First-principles data

We ran rev-vdW-DF2 on the band of the antisymmetric Ge-H stretch of GeH3 bonded to Si (mixed with the antisymmetric Ge-H stretch of GeH3 bonded to Ge; 2 modes per cell) at the reacting site after the step Ge2H6(g) → GeH3* + GeH3* (at neighbouring atoms of two dimers in one row (bare Si and bare Ge)) on otherwise H-covered Si(001)-2×1 (2.4 nm² cell) (remark: not checked against measurements; the product may have lower forms) and found that its I_IR per cell (E ⊥ surface) is 0.2 km/mol.
We ran GGA-PBEsol on the band of the antisymmetric C-H stretch of CH2 bonded to two C (mixed with the antisymmetric C-H stretch of CH3 bonded to C; one mode per cell) at the reacting site after the step O-H* + Si(nPr)(OMe)3 → O-Si(nPr)(OMe)2* + MeOH on α-cristobalite SiO2(101) with a single-silanol density of 4.9 nm⁻² (simulation cell of 1.6 nm²) (remark: not checked against measurements; the product may have lower forms; rough, from few k-points) and found that its total in-plane IR intensity per cell (both components added) is 4.9 km/mol.